First-principles data

DFT-PBEsol predicts that CaGa4O7 (space group C2/c) (+1.5% uniaxial strain along [010]) has a computed energy band gap of 2.60 eV. DFT-PBEsol gives monoclinic Si3Ge4 (space group #12) (at 2 GPa) (remark: doubtful) a conduction-band effective mass of 0.26 m0. DFT-PBEsol predicts that trigonal WTa2Hf3N6 (space group #156) has a density of electronic states g(E) within roughly 0.4 eV on either side of the Fermi level of 0.323 states/eV per atom. DFT-PBEsol gives tetragonal GaPd2Pt (space group #123) a volume per atom of 14.5 Å³/atom.